When B_Al in Al1 As8 Ga7 (F-43m) (chemically ordered alloy) is calculated with r²SCAN with HSE06 band edges, the only stable charge is 0.00 e. We ran ωB97M-V/SMD//B3LYP-D4 on the aqueous Ga(OH)F(H2O)-OGa(OH)2(H2O) + HF + H3O⁺ reaction (Ga–O cleavage, Ga2O3 cluster model) (3 more waters included explicitly, 1 mol dm⁻³ etchant with its components already associated, metal first takes up the new ligand) (remark: this method missed its lab check; includes the metal's uptake of water; the metal may hold too few waters; forms with a further bridge, which can be much lower, were left out) and found that its Gibbs energy of the product complex relative to the separated reactants (25 °C) is -64.2 kJ/mol. We ran HSE06 ΔSCF on r²SCAN geometries on the O atom (of those within 4 Å) whose 1s level changes most at interstitial H (charge -1) in amorphous In-Ga oxide (In:Ga = 3:1) (remark: not checked against measurements; a learned potential made the glass; without the cell's charged background, about 0.2 eV higher per unit of positive charge; some sites may ionize in a larger cell; some sites aren't minima in HSE06; some sites include a lasting rearrangement of the glass; most sites probably have a lower form) and found that its core-level O 1s binding-energy shift (relative to its element's mean in the defect-free film, mean over 34 sites) is -0.39 eV, its core-level O 1s binding-energy shift (relative to its element's mean in the defect-free film, lowest of 34 sites) is -1.04 eV, its core-level O 1s binding-energy shift (relative to its element's mean in the defect-free film, highest of 34 sites) is 0.32 eV, its core-level O 1s binding-energy shift (relative to its element's mean in the defect-free film, mean over the 8 sites where it's bonded to 2 In and 1 Ga) is -0.28 eV, its core-level O 1s binding-energy shift (relative to its element's mean in the defect-free film, mean over the 10 sites where it's bonded to 3 In) is -0.62 eV and its core-level O 1s binding-energy shift (relative to its element's mean in the defect-free film, mean over the 3 sites where it's bonded to 3 In and 1 Ga) is -0.22 eV. We ran hybrid DFT (HSE06) on oxygen interstitial (O_i) in a-In-Ga-Zn-O with In:Ga:Zn = 1:1:2 (at a site where it rests at charge 0 as a peroxide ion, with O bonded to Zn at 1.97 Å, In at 2.17 Å, and O bonded to Zn at 2.06 Å, Zn at 2.06 Å, Zn at 2.41 Å) (remark: a learned potential made the glass; not checked against measurements, and a related check on crystals missed; a single hole may be bound too weakly; one site in one model) and found that its effective correlation energy U is -1.02 eV. When C_i in zircon (ZrSiO4) is calculated with hybrid DFT (HSE06), the distance from the C atom to its nearest neighbour, O (charge +4) is 1.38 Å, the distance from the C atom to its nearest neighbour, O (charge +2) is 1.23 Å, the distance from the C atom to its nearest neighbour, O (charge 0) is 1.27 Å, the distance from the C atom to its nearest neighbour, O (charge -1) is 1.37 Å and the distance from the C atom to its nearest neighbour, O (charge -2) is 1.47 Å. We ran DD-PBE0 on r²SCAN geometries on Rh interstitial in a-GeS2 (average of the lowest-energy sites of the cells) (remark: not checked against measurements; a learned potential made the glass; the guest binds to a flaw of the glass in some cells) and found that its transition level above valence band (+1/0) is 1.18 eV and its transition level above valence band (0/-1) is 1.42 eV. We ran LAK on r²SCAN geometries on cubic SrTiO3 (Pm-3m) doped with Mo on 12.5% of the Ti sites (2.1×10²¹ cm⁻³) (neutral dopants arranged periodically, fixed undoped r2SCAN cell, without spin-orbit interaction) (remark: not checked against measurements; its carriers are neither clearly free nor bound) and found that its calculated mean energy of the majority-spin Mo d level in the gap (above the valence band edge) is 2.25 eV, its calculated bottom of the majority-spin Mo d level in the gap (above the valence band edge) is 1.82 eV, its calculated top of the majority-spin Mo d level in the gap (above the valence band edge) is 2.47 eV, its filling of the majority-spin Mo d level in the gap is 63 % and its share on Mo of the majority-spin Mo d level in the gap is 62 %. When an O atom (bonded to 1 In and 2 Ga; to 2 In and 2 Ga without the defect; 2.57 Å from the defect) at an O vacancy with one H 2.5 Å away (charge +1; as H on metal; the missing O was bonded to 3 Ga; the metals nearest to the vacant site are Ga at 1.8 Å, Ga at 2.2 Å, Ga at 2.3 Å, Zn at 2.8 Å and Ga at 3.1 Å) in amorphous 1:4:1 indium-gallium-zinc oxide is calculated with HSE06 on r²SCAN geometries (remark: such values missed their lab check; a learned potential made the glass), the quadrupole coupling C_Q of ¹⁷O is 4.21 MHz.